r²SCAN gives Cu replacing Si at the (011) twin boundary in NiSi with the MnP structure (most stable site, one solute atom per 0.66 nm²) a distance between the copper solute and its closest nickel neighbor of 2.33 Å, a distance between the copper solute and its closest silicon neighbor of 2.49 Å, a Bader charge of the Cu solute of 0.04 e and a Voronoi volume of the Cu solute of 13.0 Å³.
r²SCAN predicts that Cu substitution for Al at the coincidence-lattice interface between NiAl(110) and O-terminated α-quartz SiO2(0001) (most stable site, one solute atom per 1.74 nm², matched at 15:8 surface cells, rotated by 30°, SiO2 strained by 2.9% and 0.8%) (remark: an idealized interface, with no sites tried inside the SiO2; the partner has distorted) has a distance between the copper solute and its closest nickel neighbor of 2.43 Å, a distance between the copper solute and its closest aluminum neighbor of 2.62 Å, a distance between the copper solute and its closest oxygen neighbor of 3.13 Å, a Bader charge of the Cu solute of -0.25 e and a Voronoi volume of the Cu solute of 13.9 Å³.